Simulation summary

At the DFT-r2SCAN level, Li$_2$SrAg$_2$P$_2$(10$\bar{1}$1) surface (space group R$\bar{3}$m, rhombohedral) (11.0 Å film) shows a surface energy of 1.1 J/m². At the r²SCAN+rVV10 level, a nanosheet of zinc perrhenate (ZnRe$_2$O$_8$) (space group P$\bar{3}$m1, trigonal) (2 layers) shows an electron affinity of 4.8 eV. At the DFT-HSE06 level, SrAuZn2Ga (space group Fmm2) shows a density of states within about 0.4 eV of the Fermi level of 0.390 states/eV per atom. According to DFT-HSE06, the (001) surface of Pt2Ag (space group P21/m) (8.3 Å film) has a computed band gap of 0.0 eV. According to DFT-r2SCAN, Tl on the In site (3-fold site) in diindium sulfide (In$_2$S) (space group R$\bar{3}$m, rhombohedral) (1 in 16) has a lattice constant a of 3.971 Å, a lattice constant c of 33.93 Å, a mean distance from the doped site to its 3 nearest neighbours of 2.969 Å and a change in volume per atom of 2.007 %. At the HSE12 level, TlTaSe$_3$(010) surface (space group Pnma, orthorhombic) (3.6 Å film) shows an electron affinity of 4.6 eV. According to DFT-r2SCAN, α-Sr$_2$CrO$_4$(001) surface (space group I4/mmm, tetragonal) (6.3 Å film) has a work function of 3.1 eV. At the DFT-r2SCAN level, a neutral Ru antisite on the Co site in SrRuCoAs$_2$ (space group I$\bar{4}$m2, tetragonal) (25-atom cell) shows a mean outward shift of the defect site's first shell of neighbours of 0.052 Å and a largest shift of a host atom of 0.081 Å. At the DFT-HSE06 level, a neutral vacant Pb site in Sr$_3$PbTe$_4$ (space group P4/mmm, tetragonal) (32-atom cell) shows a computed widest gap near the Fermi level of 1.525 eV and a computed gap between filled and empty levels of 0.366 eV. According to sX-LDA, FrAuSe(100) surface (space group Cmcm, orthorhombic) (7.3 Å film) has a computed smallest direct gap of 2.070 eV. According to TM, WIr2Al8 (space group Immm) (remark: doubtful: it includes the strain energy of another functional's geometry) has a formation energy of -0.5 eV per atom. According to optB88-vdW, Co on the vanadium site in VNbO$_4$ (space group Pmma, orthorhombic) (1 in 4) (remark: doubtful: it includes the strain energy of another functional's geometry) has a substitution energy of 3.4 eV.